{"formula": "AlBe₄Cu", "sg": "F4̄3m, No. 216", "xc": "r2SCAN", "E_f [eV per atom]": -0.09}
{"formula": "Ca6Pt3Sn", "sg": "P63mc", "xc": "PBE", "calculated electronic band gap [eV]": 0.00}